Computed values

With LDA, we obtain for ZnSiPAs (space group No. 160) a V/N of 19.7 Å3/atom.